Simulation summary

Si dangling bond (backed by three Si) with added H near the interface of HfO2/SiO2 on Si(001), 0.6 Å inside the Si from interface 1, where its top (001) surface meets SiO2
functional: r²SCAN
remark: one site in one model; a lower structure may be missing; the same calculation in HSE06 missed its lab check
energy gained on binding H from an interstitial site 6.5 Å deep in the Si (positive if bound), with E_F at the Si valence-band maximum: 2.14 eV
E_bind w.r.t. interstitial H lying 6.5 Å into the Si (mid-gap Fermi energy in Si, positive for exothermic binding): 2.52 eV
E_bind w.r.t. interstitial H lying 6.5 Å into the Si (ε_F = E_CBM of Si, positive if exothermic): 2.32 eV